First-principles data

Q: What does PET-OMat-S (machine-learned potential) give for Al2GaSb2As (P3m1)?
A: The formation energy per atom is -0.19 eV atom⁻¹.

Q: What does PBE give for orthorhombic Bi2CuAg5 (Pmm2, no. 25) (remark: doubtful: it includes the strain energy of another functional's geometry)?
A: The formation energy per atom is 0.11 eV atom⁻¹.

Q: What does SevenNet-l3i5 (machine-learned potential) give for rhombohedral Co3SeSn2S (R3m, no. 160)?
A: The formation energy per atom is -0.32 eV atom⁻¹.

Task: estimate the r2SCAN result for rhombohedral Mg2PCl (R3m, no. 160) (remark: doubtful: it includes the strain energy of another functional's geometry).
Answer: formation energy per atom -1.02 eV atom⁻¹

Q: What does PBE give for tetragonal Sn3Sr2BaO9 (P4/mmm, no. 123)?
A: The formation energy per atom is -2.04 eV atom⁻¹.

Q: What does PBEsol give for triclinic Pt2ZnCaF12 (P-1, no. 2)?
A: The formation energy per atom is -2.13 eV atom⁻¹.

Task: estimate the LDA result for tetragonal Al2TlP3 (I-4m2, no. 119).
Answer: formation energy per atom -0.33 eV atom⁻¹

In experiments on NbO2 (P42/mnm), the formation enthalpy is -797 kJ/mol (rutile type).
Q: What does vdW-DF-cx give for rutile niobium dioxide (P4_2/mnm, no. 136)?
A: The formation energy per atom is -2.73 eV atom⁻¹.

Q: What does PBE give for orthorhombic ordered AuCl0.5Br0.5 (Amm2, no. 38) (remark: doubtful: it relaxed to a cell whose proportions differ from the given one's by over 8%)?
A: The formation energy per atom is 0.08 eV atom⁻¹.

Q: What does PBE give for orthorhombic ordered Hf0.25Zr0.75O2 (Amm2, no. 38) (remark: doubtful: it includes the strain energy of another functional's geometry)?
A: The formation energy per atom is -3.41 eV atom⁻¹.

Task: estimate the LDA result for tetragonal AlSc2N3 (I4/mmm, no. 139).
Answer: formation energy per atom -2.05 eV atom⁻¹

Q: What does revTPSS give for TaNb4N5 (P-6m2) (remark: doubtful: it includes the strain energy of another functional's geometry)?
A: The formation energy per atom is -1.23 eV atom⁻¹.